Task: estimate the r2SCAN meta-GGA result for intermetallic Lu2NiIrAl4 (Amm2) (under biaxial strain of -1.5% in the (010) plane).
Answer: longest Ni bond length in the first coordination shell 3.000 Å and strain component in the direction normal to (010) 1.330 %

Q: What does GGA-PBEsol give for Co3Ni7 (Amm2) (+2% uniaxial strain along [100])?
A: The longest Ni bond length in the first coordination shell is 2.485 Å and the mean transverse strain ε_trans is -0.682 %.

Task: estimate the r2SCAN meta-GGA result for intermetallic OsRhPtNi (Pmmm) (under biaxial strain of +2.4% in the (010) plane).
Answer: longest Ni bond length in the first coordination shell 2.735 Å and strain component in the direction normal to (010) -2.284 %

Task: estimate the r2SCAN meta-GGA result for intermetallic SrIrNi (Imma) (-0.8% uniaxial deformation along [100]).
Answer: longest Ni bond length in the first coordination shell 2.694 Å and mean transverse strain ε_trans 0.319 %